According to RS-DDH, TeOSe [P2₁/m, #11] has a calculated widest gap near the Fermi level of 1.796 eV and a calculated gap between filled and empty levels of 1.796 eV.
At the DFT-PBEsol level, the (100) surface of HgZn4STe4 [Imm2] (8.5 Å film) shows a surface energy of 0.30 J/m².
At the PET-OMat-S (machine-learned potential) level, Pb incorporated on the Al sublattice (Pb_Al) in Cu₉GaAl₂ [P4/mmm, #123] (substitution level 1/8) shows a substitution energy of 2.17 eV.
At the PET-OMat-S (machine-learned potential) level, Si substituting for Ti in Ti3Ni4 [R-3] (1 in 12) shows a substitution energy of -0.43 eV.
According to WC, the (101̄0) Sc₂Hf₃N₄ surface [P3̄m1, #164] (11.0 Å thick film) has a work function of 3.06 eV.
At the DFT-HSE06 level, the (010) Cd₃Hg₂STe₄ surface [P1, #1] (9.0 Å thick film) shows a calculated smallest direct gap of 1.822 eV.
At the DFT-HSE06 level, Pt incorporated on the Ru sublattice (Pt_Ru) in RuSn₂ [I4/mcm, #140] (substitution level 1/8) shows a density of states within about 0.4 eV of the Fermi level of 0.407 states/eV per atom.
At the HSEsol level, the (110) Cs₂Zn₂STe₂ surface [C2/m, #12] (8.2 Å thick film) shows a calculated band gap of 2.97 eV.
According to DFT-PBEsol, the (112̄0) Eu₂PI surface [R3̄m, #166] (6.4 Å thick film) has a mean distance to the nearest neighbour of 2.929 Å, a distance between the film's outermost nuclei of 4.484 Å and a shortest distance between two atoms of 2.782 Å.
At the r2SCAN+rVV10 level, vanadium incorporated on the Ti sublattice (site 2 of 2) in Ti₂Ir₃Rh₃ [P6̄m2, #187] (substitution level 1/6) shows a density of states within about 0.4 eV of the Fermi level of 0.743 states/eV per atom.
According to DFT-HSE06, the (001) VNiGe surface [Pnma, #62] (3.5 Å thick film) has a density of states within about 0.2 eV of the Fermi level of 0.365 states/eV per atom.
According to DFT-HSE06, Ca₂IrInN [P4/mmm, #123] has a density of states within about 0.4 eV of the Fermi level of 0.373 states/eV per atom.
At the DFT-PBEsol level, a neutral Pd-site vacancy (V_Pd) (site 3 of 4) in MnPd₉Ga₂ [P4/mmm, #123] (48-atom supercell, elemental reference states) (remark: not the ground state) shows a formation energy of 1.23 eV.
At the AM05 level, Au₃Sn [Cmcm, #63] shows a density of states within about 0.4 eV of the Fermi level of 0.394 states/eV per atom.
At the DFT-r2SCAN level, a neutral S-on-Sn antisite defect (S_Sn) in TiSnS₄ [P222₁, #17] (24-atom supercell, elemental reference states) shows a formation energy of 2.23 eV.
According to PET-OMat-S (machine-learned potential), Bi incorporated on the Nb sublattice (Bi_Nb) (site 1 of 2) in HfNbN₂ [P6̄m2, #187] (substitution level 1/12) has a substitution energy of 5.81 eV.
At the DFT-HSE06 level, Ni incorporated on the W sublattice (Ni_W) in hP12-WB₂ [P6₃/mmc, #194] (substitution level 1/16) (remark: doubtful: it includes the strain energy of another functional's geometry) shows a substitution energy of 1.13 eV.
According to DFT-r2SCAN, the (110) surface of Mg8La [I4/mmm] (20.3 Å film) has a mean distance to the nearest neighbour of 3.140 Å, a distance between the film's outermost nuclei of 18.40 Å and a shortest distance between two atoms of 3.051 Å.
At the DFT-PBEsol level, LaY₃PtCu₃ [Pmm2, #25] shows a volume of 21.8 Å³ per atom.
According to DFT-r2SCAN, the (101) NiAu₄ surface [I4/m, #87] (10.0 Å thick film) has a surface energy of 1.33 J/m².
According to DFT-PBEsol, the (100) ordered InAs₀.₅Sb₀.₅ surface [C2/m, #12] (13.5 Å thick film) has a surface energy of 0.66 J/m².
According to DFT-PBEsol, CsHg₂TlTe₄ [I222, #23] has a volume of 39.3 Å³ per atom.
According to r2SCAN-L, In substituting for Sb in Hf2Ti2BiSb [I4mm] (1 in 5) (remark: doubtful: it includes the strain energy of another functional's geometry) has a substitution energy of 1.15 eV.
According to DFT-r2SCAN, In incorporated on the Si sublattice (In_Si) (next to 2 Ge and 2 Si) in ordered Sn₀.₁Ge₀.₃Si₀.₆ [I4̄m2, #119] (substitution level 1/30) (remark: doubtful) has a substitution energy of 0.67 eV.